{"compound": "monoclinic NiPt2B3", "space_group": "C2/m, monoclinic", "method": "r²SCAN", "density [g/cm³]": 12.52, "mean distance to the nearest neighbour [Å]": 1.960, "lattice constant a [Å]": 5.121, "lattice constant b [Å]": 8.866, "lattice constant c [Å]": 5.853, "β of the conventional cell [°]": 106.0}
{"compound": "monoclinic Li2CdSnSe2Te2", "space_group": "C2, monoclinic", "method": "r²SCAN", "density [g/cm³]": 4.653, "mean distance to the nearest neighbour [Å]": 2.609, "lattice constant a [Å]": 13.77, "lattice constant b [Å]": 6.165, "lattice constant c [Å]": 6.138, "β of the conventional cell [°]": 115.6}
{"compound": "tetragonal CsLiTe", "space_group": "P4/nmm, tetragonal", "method": "r²SCAN", "density [g/cm³]": 4.169, "mean distance to the nearest neighbour [Å]": 3.207, "lattice constant a [Å]": 5.061, "lattice constant c [Å]": 8.317, "mean distance from the Cs site to its 9 nearest neighbours [Å]": 3.843}
{"compound": "Y5AlN6", "space_group": "Cmmm", "method": "r²SCAN", "density [g/cm³]": 5.543, "mean distance to the nearest neighbour [Å]": 2.274, "lattice constant a [Å]": 4.836, "lattice constant b [Å]": 14.24, "lattice constant c [Å]": 4.832, "mean distance from the Y site to its 6 nearest neighbours [Å]": 2.422}
{"compound": "hexagonal potassium lanthanum sulfide", "space_group": "P6_3/mmc, hexagonal", "method": "r²SCAN", "density [g/cm³]": 3.432, "mean distance to the nearest neighbour [Å]": 3.004, "lattice constant a [Å]": 4.278, "lattice constant c [Å]": 14.79, "mean distance from the S site to its 3 nearest neighbours [Å]": 2.913}
{"compound": "trigonal BaLaPd2As2", "space_group": "P-3m1, trigonal", "method": "r²SCAN", "density [g/cm³]": 7.266, "mean distance to the nearest neighbour [Å]": 2.801, "lattice constant a [Å]": 4.381, "lattice constant c [Å]": 8.787, "mean distance from the Pd site to its 3 nearest neighbours [Å]": 2.529}
{"compound": "orthorhombic Ga4InSb5", "space_group": "Imm2, orthorhombic", "method": "r²SCAN", "density [g/cm³]": 5.543, "mean distance to the nearest neighbour [Å]": 2.671, "lattice constant a [Å]": 4.403, "lattice constant b [Å]": 21.98, "lattice constant c [Å]": 6.205, "mean distance from the In site to its 4 nearest neighbours [Å]": 2.807}
{"compound": "trigonal RbInSbH", "space_group": "P3m1, trigonal", "method": "r²SCAN", "density [g/cm³]": 4.484, "mean distance to the nearest neighbour [Å]": 2.336, "lattice constant a [Å]": 4.641, "lattice constant c [Å]": 6.413, "mean distance from the In site to its first shell of neighbours [Å]": 1.824}